Computed values

Within hybrid DFT (HSE06), a pair made of an O-site vacancy and a N dopant on an O site in periclase (MgO) (charge 0, spin 1/2, about C2v symmetry, nucleus: Mg with 5 O at 2.02 to 2.10 Å, 3.12 Å from the atom with the most spin, mean of 2 alike) (remark: the isotropic part lacks core polarization) is found to have a ²⁵Mg A-tensor eigenvalue closest to zero of -10.8 MHz, a ²⁵Mg HFC principal component Aii (middle in magnitude) of -10.8 MHz and a largest-magnitude ²⁵Mg A-tensor eigenvalue of -15.1 MHz.

Within hybrid DFT (HSE06), a pair made of a Mg dopant on a Zr site and a Cl dopant on an O site in monoclinic ZrO2 in P21/c (charge -2, spin 1/2, on the O site with 3 Zr at a mean 2.09 Å, about C1 symmetry, nucleus: Mg with 5 O at 1.97 to 2.25 Å and 1 Cl at 2.35 Å, part of the defect, 4.63 Å from the atom with the most spin) (remark: the isotropic part lacks core polarization) is found to have a ²⁵Mg A-tensor eigenvalue closest to zero of -0.02 MHz, a ²⁵Mg HFC principal component Aii (middle in magnitude) of 0.05 MHz and a largest-magnitude ²⁵Mg A-tensor eigenvalue of 0.08 MHz.